Within MACE-MPA-0 (machine-learned potential), Ti3Re8Al in P3m1 is found to have a shear modulus (VRH average) of 80.57 GPa, an isotropic Young's modulus in the Voigt–Reuss–Hill (VRH) scheme of 220.6 GPa, an elastic stiffness c11 of 421.5 GPa, an elastic stiffness c12 of 237.2 GPa, an elastic stiffness c13 of 200.3 GPa and an elastic stiffness c33 of 413.0 GPa.

AuRhS2 in P2/c (on the lattice of AuCoS2) was studied in PBEsol, where its shear modulus (VRH average) equals 29.32 GPa, its isotropic Young's modulus in the Voigt–Reuss–Hill (VRH) scheme equals 83.68 GPa, its isotropic Poisson ratio (VRH) equals 0.427, its speed of sound (longitudinal, polycrystalline) equals 4.944 km/s, its aggregate shear-wave velocity V<sub>S</sub> equals 1.762 km/s and its Debye temperature from elastic constants equals 236.5 K.

Within PET-OMat-S (machine-learned potential), Gd<sub>2</sub>O<sub>2</sub>Sc in I4/mmm, No. 139 is found to have a shear modulus (VRH average) of 19.60 GPa, an isotropic Young's modulus in the Voigt–Reuss–Hill (VRH) scheme of 48.26 GPa, an elastic stiffness c11 of 82.40 GPa, an elastic stiffness c12 of 40.39 GPa, an elastic stiffness c13 of 18.82 GPa and an elastic stiffness c33 of 21.94 GPa.

Al<sub>2</sub>EuPt in Cmcm, No. 63 was studied in MACE-MPA-0 (machine-learned potential), where its shear modulus (VRH average) equals 38.93 GPa, its isotropic Young's modulus in the Voigt–Reuss–Hill (VRH) scheme equals 99.20 GPa, its isotropic Poisson ratio (VRH) equals 0.274, its speed of sound (longitudinal, polycrystalline) equals 3.929 km/s, its aggregate shear-wave velocity V<sub>S</sub> equals 2.192 km/s and its Debye temperature from elastic constants equals 265.3 K.

MoSnTi<sub>2</sub> in P4<sub>2</sub>/mmc, No. 131 was studied in PET-OMat-S (machine-learned potential) (remark: doubtful: the cell is unstable against strain in DFT), where its shear modulus (VRH average) equals 58.98 GPa, its isotropic Young's modulus in the Voigt–Reuss–Hill (VRH) scheme equals 155.7 GPa, its elastic stiffness c11 equals 237.8 GPa, its elastic stiffness c12 equals 89.95 GPa, its elastic stiffness c13 equals 89.36 GPa and its elastic stiffness c33 equals 287.7 GPa.

Within PET-OMAD-S (machine-learned potential), Ir<sub>2</sub>Pb<sub>3</sub>RuSc<sub>3</sub> in P-62m, No. 189 is found to have a shear modulus (VRH average) of 59.42 GPa, an isotropic Young's modulus in the Voigt–Reuss–Hill (VRH) scheme of 153.4 GPa, an elastic stiffness c11 of 220.9 GPa, an elastic stiffness c12 of 112.5 GPa, an elastic stiffness c13 of 72.38 GPa and an elastic stiffness c33 of 166.7 GPa.

Within SevenNet-l3i5+D3(BJ) (machine-learned potential), AgCdInSe<sub>3</sub> in Cm, No. 8 (57% unlike-species pairs, Cm ordering) is found to have a shear modulus (VRH average) of 11.10 GPa, an isotropic Young's modulus in the Voigt–Reuss–Hill (VRH) scheme of 30.97 GPa, a highest phonon frequency at q = 0 for the cell used in the calculation of 215.6 1/cm, an energy measured from that of the Cm ordering with an unlike-pair fraction of 71% of 1.462 meV/atom, an isotropic Poisson ratio (VRH) of 0.395 and a speed of sound (longitudinal, polycrystalline) of 3.369 km/s.

Ag<sub>4</sub>Co<sub>3</sub>Cu in P4/mmm, No. 123 was studied in SevenNet-0 (machine-learned potential), where its shear modulus (VRH average) equals 31.85 GPa, its isotropic Young's modulus in the Voigt–Reuss–Hill (VRH) scheme equals 87.09 GPa, its elastic stiffness c11 equals 208.7 GPa, its elastic stiffness c12 equals 46.68 GPa, its elastic stiffness c13 equals 83.14 GPa and its elastic stiffness c33 equals 143.4 GPa.